| Formula | Symmetry | Theory | Remark | Formation energy referenced to the F-43m phases of ZnO and ZnS [meV atom⁻¹] |
|---|---|---|---|---|
| OSZn₂ | #115 | DFT (LDA) | doubtful: it includes the strain energy of another functional's geometry | 102.6 |